DFT results

With HSE06@PBE, we obtain for a (100)-oriented surface of ordered Sn₀.₅Si₀.₅O₂ (P2₁) (slab thickness = 9.3 Å) a computed E_gap of 4.25 eV.
With HSEsol, we obtain for a freestanding sheet of CdCl2-type CdBr₂ (2 ML) a computed E_gap of 4.21 eV. Experiment gives bulk CdBr2 (R-3m) a band gap of 4.47 eV.
With PET-OMAD-S+D3(BJ) (machine-learned potential), we obtain for a sheet of W4Te5Se3 an E_form of -0.04 eV per atom.
With SevenNet-l3i5 (machine-learned potential), we obtain for MgCdZnO₃ (Cm) a shear modulus (VRH average) of 31.78 GPa, an E_VRH of 86.92 GPa and a polycrystalline Poisson's ratio ν (Hill average) of 0.367.
With DFT-LDA, we obtain for a freestanding sheet of ordered InTe₀.₅Se₀.₅ (P6₃mc) (3 ML) a computed E_g (direct) of 0.505 eV.
Calculations on Bi on the Zr site (Bi_Zr) in ZrSiC₂ (P6₃mc) (site fraction 1/8) with DFT (PBE) yield a lattice parameter along the a axis of 3.362 Å, a unit cell dimension c of 11.17 Å, a ⟨d_NN⟩ (dopant site, 4-fold coordination) of 2.273 Å and a ΔV_atom/V_atom of 1.251 %.
Calculations on Sb on the Ge site (Sb_Ge) in ordered CdZnSi₀.₅Ge₀.₅S₄ (C2/m) (site fraction 1/4) with HSE06 hybrid DFT yield a computed E_LUMO − E_HOMO of 0.235 eV and a maximum atom-resolved spin moment of 0.093 μB.
With DFT (PBEsol), we obtain for a (110)-oriented surface of fluorite-type CoSi₂ (Fm-3m) (slab thickness = 7.5 Å) a surface energy of 2.00 J/m^2.